* Cd2Zn3S3Se2 in R3m: WC volume 23.1 Å³/atom
* CdMnS2 in R3m: PET-OMat-S (machine-learned potential) (remark: not the ground state) volume 24.1 Å³/atom
* Sc2CrAsP in No. 62: GGA-PBE volume 17.6 Å³/atom
* MgCd3Zn3Se7 in No. 160, +4.5% (0001) biaxial strain: DFT-LDA volume 26.2 Å³/atom
* Cd2Zn3S5 in R3m, +1.2% biaxial strain in the (0001) plane: GGA-PBE volume 23.0 Å³/atom
* Fe3ZnC in Pm-3m, +0.8% biaxial strain in the (001) plane: GGA-PBEsol volume 10.5 Å³/atom
* MnRu3Pt2Pd2 in Pmmm: MACE-MPA-0 (machine-learned potential) (remark: not the ground state) volume 14.5 Å³/atom
* CdFeO2 in No. 123: RPBE volume 12.5 Å³/atom